Simulation summary

1. RhCl(CO)$_2$ + SiH$_2$I$_2$ → RhI(CO)$_2$ + SiH$_2$ClI (gas-phase ligand exchange): transition-state theory with Eckart tunneling on PW6B95-D3(BJ)//ωB97X-D3(BJ) (remark: not checked against measurements; overstated, as the saddle lies below the reactants) log10 of the rate constant in cm³ molecule⁻¹ s⁻¹ (100 °C, high-pressure limit) -9.7, log10 of the rate constant in cm³ molecule⁻¹ s⁻¹ (200 °C, high-pressure limit) -9.8, log10 of the rate constant in cm³ molecule⁻¹ s⁻¹ (300 °C, high-pressure limit) -10.4, log10 of the rate constant in cm³ molecule⁻¹ s⁻¹ (400 °C, high-pressure limit) -11.2
2. amorphous In-Ga-Zn oxide (In:Ga:Zn = 5:1:3), O atom (bonded to 3 In; 3.18 Å from the defect) at an O vacancy holding two H (charge +2; as one H on metal and a hydroxyl; the missing O was bonded to 3 In and 1 Zn; nearest metals In at 2.0 Å, In at 2.5 Å, In at 2.6 Å, Zn at 2.6 Å and In at 3.6 Å): HSE06 on r2SCAN geometries (remark: such values missed their lab check; a learned potential made the glass) quadrupole coupling C_Q of ¹⁷O 6.50 MHz
3. amorphous indium gallium zinc oxide with an atomic ratio of In:Ga:Zn = 10:1:1, O atom (bonded to 2 In and 2 Zn; 2.55 Å from the defect) at interstitial H (charge -1; as a hydroxyl; nearest metals In at 2.5 Å, In at 2.6 Å, In at 2.8 Å, In at 2.8 Å and Zn at 3.4 Å): r2SCAN meta-GGA (remark: such values missed their lab check; a learned potential made the glass; it may ionize in a larger cell; metals trap two of the electrons, and in HSE06 such forms are almost never as stable as charge +1) quadrupole coupling C_Q of ¹⁷O 1.71 MHz, field-gradient asymmetry η 0.29
4. gas-phase reaction Si(CH3)3(NHSi(CH3)3) + cyclo[CH2SiH2CH2SiH2] → Si(CH3)3(CH2SiH2CH2SiH2NHSi(CH3)3), second reactant: a molecular model of a carbosilane ring of two Si; surface modeled: a low-k organosilicate: r2SCAN-D4//ωB97X-D3(BJ) (remark: not checked against measurements) activation enthalpy at 298 K (from separated reactants, singlet path) 161.0 kJ/mol